r2SCAN on HSE06 geometries predicts that Mg at the Si position adjacent to P at the Si position in α-quartz SiO2 (charge 0, spin 1/2, about C1 symmetry, nucleus: O with 1 Si at 1.65 Å and 1 Mg at 1.99 Å, with the most spin) (remark: HSE06, which gave the structure, may spread the hole too far) has a nuclear quadrupole coupling constant of ¹⁷O of -9.91 MHz and a N↑ − N↓ in the atom's Voronoi cell of 0.626 electrons.